When Ag1 Cr4 Se8 Sn1 [F-43m] is calculated with r2SCAN, the root-mean-square displacement of Ag along one axis at 298 K is 0.123 Å, the root-mean-square displacement of Cr along one axis at 298 K is 0.094 Å, the root-mean-square displacement of Sn along one axis at 298 K is 0.099 Å and the root-mean-square displacement of Se along one axis at 298 K is 0.098 Å.
We ran r2SCAN+rVV10 on HfZrS4 [C2/m] and found that its root-mean-square displacement of Hf along one axis at 298 K is 0.096 Å, its root-mean-square displacement of Zr along one axis at 298 K is 0.103 Å and its root-mean-square displacement of S along one axis at 298 K is 0.091 Å.
We ran r2SCAN on Cu1 Ga2 Nb1 [P4/mmm] and found that its root-mean-square displacement of Nb along one axis at 298 K is 0.060 Å, its root-mean-square displacement of Cu along one axis at 298 K is 0.090 Å and its root-mean-square displacement of Ga along one axis at 298 K is 0.075 Å.
We ran r2SCAN+rVV10 on F5 Pu1 [I4/m] and found that its root-mean-square displacement of Pu along one axis at 298 K is 0.119 Å and its root-mean-square displacement of F along one axis at 298 K is 0.161 Å.
We ran r2SCAN on Ho2 O11 Te4 [C2/c] and found that its root-mean-square displacement of Ho along one axis at 298 K is 0.077 Å, its root-mean-square displacement of Te along one axis at 298 K is 0.080 Å and its root-mean-square displacement of O along one axis at 298 K is 0.099 Å.
We ran r2SCAN on chalcopyrite InGaP2 [I-42d] and found that its root-mean-square displacement of In along one axis at 298 K is 0.093 Å, its root-mean-square displacement of Ga along one axis at 298 K is 0.088 Å and its root-mean-square displacement of P along one axis at 298 K is 0.085 Å.
When F6 Mg1 V1 [P-1] is calculated with r2SCAN+U, the root-mean-square displacement of Mg along one axis at 298 K is 0.095 Å, the root-mean-square displacement of V along one axis at 298 K is 0.084 Å and the root-mean-square displacement of F along one axis at 298 K is 0.120 Å.
When Ga1 O3 Si1 [P-31m] is calculated with r2SCAN, the root-mean-square displacement of Ga along one axis at 298 K is 0.062 Å, the root-mean-square displacement of Si along one axis at 298 K is 0.057 Å and the root-mean-square displacement of O along one axis at 298 K is 0.065 Å.
We ran r2SCAN on O7 Sc2 Ti2 [C2/m] and found that its root-mean-square displacement of Sc along one axis at 298 K is 0.071 Å, its root-mean-square displacement of Ti along one axis at 298 K is 0.067 Å and its root-mean-square displacement of O along one axis at 298 K is 0.096 Å.
We ran r2SCAN on kyanite (Al2SiO5) and found that its root-mean-square displacement of Al along one axis at 298 K is 0.057 Å, its root-mean-square displacement of Si along one axis at 298 K is 0.050 Å and its root-mean-square displacement of O along one axis at 298 K is 0.061 Å.
We ran r2SCAN on In2 Li1 Pd1 [Fm-3m] and found that its root-mean-square displacement of Li along one axis at 298 K is 0.147 Å, its root-mean-square displacement of Pd along one axis at 298 K is 0.121 Å and its root-mean-square displacement of In along one axis at 298 K is 0.102 Å.
We ran r2SCAN+rVV10 on Br6 Cd1 In4 [P4/mnc] and found that its root-mean-square displacement of Cd along one axis at 298 K is 0.151 Å, its root-mean-square displacement of In along one axis at 298 K is 0.210 Å and its root-mean-square displacement of Br along one axis at 298 K is 0.153 Å.